Task: estimate the r2SCAN+rVV10 result for titanium gold thallium carbide (Ti<sub>4</sub>Au<sub>3</sub>TlC<sub>2</sub>) (#187).
Answer: E<sub>form</sub> -0.61 eV per atom